1. TaWCr2 (Fm-3m), iron at the chromium position, 1 in 16: AM05 average DOS within approximately ±0.4 eV of the Fermi level 0.610 states/eV per atom
2. Cu2Si (P-62m), neutral interstitial hydrogen atom, 27-atom cell: LDA average DOS within approximately ±0.4 eV of the Fermi level 0.269 states/eV per atom
3. YCo4Al (P-6m2), platinum at the cobalt position (6-fold site), 1 in 24: WC average DOS within approximately ±0.4 eV of the Fermi level 1.130 states/eV per atom, spin polarization around the Fermi energy -55.56 %, total spin magnetic moment of the cell 25.68 μ_B, maximum spin magnetic moment on a single atom 1.362 μ_B
4. ZrTi3Mo4Ge4 (Pm): PBEsol average DOS within approximately ±0.4 eV of the Fermi level 0.538 states/eV per atom, mixing energy relative to ZrMoGe and TiMoGe in the Pnma structure 9.462 meV/atom
5. Ti2NbMn3 (P4/mmm), vanadium at the titanium position, 1 in 8: r²SCAN (remark: doubtful) average DOS within approximately ±0.4 eV of the Fermi level 0.661 states/eV per atom, spin polarization around the Fermi energy -48.77 %, total spin magnetic moment of the cell 7.028 μ_B, maximum spin magnetic moment on a single atom 2.796 μ_B
6. FePd7 (Fm-3m), ruthenium at the iron position, 1 in 4: LDA (remark: doubtful) average DOS within approximately ±0.4 eV of the Fermi level 1.398 states/eV per atom, spin polarization around the Fermi energy -14.82 %, total spin magnetic moment of the cell 14.44 μ_B, maximum spin magnetic moment on a single atom 3.272 μ_B
7. Ti3TaAl2N2 (P3m1): r²SCAN average DOS within approximately ±0.4 eV of the Fermi level 0.403 states/eV per atom
8. Pt5Ge2 (C2/c): r²SCAN average DOS within approximately ±0.4 eV of the Fermi level 0.465 states/eV per atom
9. BaAg2VSe3S (P1): PBEsol average DOS within approximately ±0.4 eV of the Fermi level 0.319 states/eV per atom, spin polarization around the Fermi energy 83.24 %, maximum spin magnetic moment on a single atom 1.009 μ_B, mixing energy relative to BaAg2VS4 and BaAg2VSe4 in the I222 structure -1.053 meV/atom
10. Sc8SiAs3Te4 (R-3m): r²SCAN average DOS within approximately ±0.4 eV of the Fermi level 0.401 states/eV per atom
11. Zr6GaBi2 (P-62m), neutral Bi vacancy, 27-atom cell: LDA average DOS within approximately ±0.4 eV of the Fermi level 0.750 states/eV per atom
12. Fe14ZnGe (Cmmm), neutral iron monovacancy (site 1 of 6), 32-atom cell: PBEsol average DOS within approximately ±0.4 eV of the Fermi level 0.948 states/eV per atom, spin polarization around the Fermi energy -4.27 %, total spin magnetic moment of the cell 58.73 μ_B, maximum spin magnetic moment on a single atom 2.473 μ_B